Q: What does r2SCAN give for a wurtsalt ZrZnN2(10-12) slab (space group P3m1)?
A: The surface formation energy is 1.4 J m⁻².

Q: What does r2SCAN give for a GaLaBaO4(101) slab (space group P212121)?
A: The surface formation energy is 1.1 J m⁻².

Task: estimate the r2SCAN result for a cubic antiperovskite Mg3SbN(100) slab (remark: may be polar).
Answer: surface formation energy 1.2 J m⁻²

Task: estimate the r2SCAN result for an Os2TaSc(331) slab (space group Fm-3m).
Answer: surface formation energy 3.1 J m⁻²

Q: What does r2SCAN+rVV10 give for a Zn2Ac3Si4(001) slab (space group C2/m)?
A: The surface formation energy is 1.1 J m⁻².

Q: What does r2SCAN+rVV10 give for a SnCu2Te3(010) slab (space group Imm2)?
A: The surface formation energy is 0.4 J m⁻².

Q: What does r2SCAN+rVV10 give for a kesterite SnZnAg2Te4(101) slab?
A: The surface formation energy is 0.4 J m⁻².

Task: estimate the r2SCAN result for a Ca4OF6(100) slab (space group P42/nmc).
Answer: surface formation energy 0.8 J m⁻²

Task: estimate the r2SCAN result for a trirutile VTa2O6(110) slab.
Answer: surface formation energy 1.1 J m⁻²

Task: estimate the r2SCAN result for a Pd3SrP2(11-2) slab (space group C2/m).
Answer: surface formation energy 0.9 J m⁻²

Task: estimate the r2SCAN result for a SnNi3(001) slab (space group Pmmn) (spin polarisation off).
Answer: surface formation energy 1.4 J m⁻²

Q: What does r2SCAN+U give for a NiZnGeO4(001) slab (space group P4122) (remark: may be polar)?
A: The surface formation energy is 1.7 J m⁻².